formula; space group; case; theory; theoretical smallest direct gap [eV]
Al₃P₂As; Imm2; (010) surface plane, film thickness 11.8 Å; HSE06@PBE; 2.360
Ga₃PAs₂; Imm2; (010) surface plane, film thickness 18.0 Å; LDA; 0.778
BiSbSeTe2; R3m; -; r2SCAN+D4; 0.384
InGaAlAs₃ (indium gallium aluminum arsenide); P3m1; -; HSE06; 0.827